formula & case & functional & remark & trap energy E$_{T}$ − E$_{v}$ in In$_{0.5}$Ga$_{0.5}$As band-edge reference, vertical transition 0 → +1 [eV] & energy gained by relaxing the defect in charge state +1 from the geometry of charge state 0 [eV] & total mass-weighted displacement, +1/0 [amu^½ Å] \\
\hline
a Ga vacancy near the interface of Al2O3 on As-terminated In0.5Ga0.5As(001) & 2.4 Å into the In0.5Ga0.5As from interface 2, the lower As-terminated (001) face of In0.5Ga0.5As against Al2O3, at a site bonded to 4 As & HSE & one site in one model; one charge is only metastable; the defect moves or rebonds away from this site; this method missed its lab check; includes rebonding & 0.52 & 0.60 & 7.0 \\